Computed values

[r2SCAN+U] rhombohedral Ba4CaMn2MoO12 (#160): compression modulus = 101 GPa
[r2SCAN] K3EuGe3O8(OH)2 (Pnma): c-axis hole effective mass = 7.3 m₀, mh* along a = 9.1 m₀